Calculations on h-BN strained by (−1, −1)% with C substituting for B at (0,0), (1,-1), (2,0) and for N at (-1,-1), (0,0), (1,-1), O for N at (-1,-2) and Be for B at (0,-1) with ΔSCF with r²SCAN yield an E$_{triplet}$ − E$_{GS}$ of 1.34 eV.